amorphous HfO2 with 6.7 OH per nm², HfCl4 adsorbed on a full inhibitor layer of pivalic acid (bound by tBuCOOH + OH* → C5H9O2* + H2O; 3.3 per nm²), 1.19 nm² cell, gas at 10 Pa by transition-state theory on rev-vdW-DF2//r2SCAN+rVV10 (remark: not checked against measurements; it binds more strongly between the inhibitors; one patch of a glass that a learned potential made; rates may be too high at low temperature; with estimated vibrations) → common logarithm of the fraction of sites occupied by the intact molecule at equilibrium at 250 °C, disregarding reactions -10.0